Calculated properties

According to r2SCAN, tantalum nitride (Ta5N6) (space group P63/mcm) has a ΔE_H* (r2SCAN) of -1.15 eV.
At the r2SCAN level, Ni8Cu3Ga4Sn2Ge2(001) surface (space group Pm) (slab: large) shows a ΔE_H* (r2SCAN) of -0.46 eV, an E_ads of CH3 (r2SCAN) of 0.79 eV and a r²SCAN adsorption energy difference ΔE_H − ΔE_CH3 of -1.25 eV.
At the r2SCAN level, the (001) facet of tantalum gold nitride (Ta12Au6N5) (space group C2/m) (slab: large) shows a ΔE_H* (r2SCAN) of -0.05 eV.
According to r2SCAN, copper oxide (Cu11O3) (space group C2/c) has a ΔE_H* (r2SCAN) of -1.31 eV.
At the r2SCAN level, the (123) facet of Co-Ni-Cu compound CoNi8Cu6 (space group I4/m) shows a ΔE_H* (r2SCAN) of -0.70 eV, a ΔE_S* (r2SCAN) of -2.27 eV and a r²SCAN adsorption energy difference ΔE_H* − ΔE_S* of 1.57 eV.
At the r2SCAN level, MoAs2S(001) surface (space group P-1) (slab: large) shows a ΔE_H* (r2SCAN) of -0.65 eV, an E_ads of OH (r2SCAN) of -0.37 eV and a r²SCAN adsorption energy difference ΔE_H − ΔE_OH of -0.28 eV.
At the r2SCAN level, the (001) facet of barium ruthenium rhodium germanide (BaRuRhGe2) (space group I-4m2) (slab: large) shows a ΔE_H* (r2SCAN) of -0.03 eV, an E_ads of CO (r2SCAN) of -1.01 eV and a r²SCAN adsorption energy difference ΔE_H − ΔE_CO of 0.99 eV.
According to r2SCAN, Rh2SiAs(101) surface (space group Pmn21) (slab: large) has a ΔE_H* (r2SCAN) of -0.63 eV, a ΔE_S* (r2SCAN) of -0.94 eV and a r²SCAN adsorption energy difference ΔE_H* − ΔE_S* of 0.31 eV.